Hf3ScTi4As4 (I4mm); MACE-MPA-0 (machine-learned potential) (remark: without LO-TO splitting); highest optical phonon frequency at Γ 293 1/cm
CdPbCaO2ICl (Cm, monoclinic); MACE-MPA-0 (machine-learned potential); ΔEf -1.68 eV atom⁻¹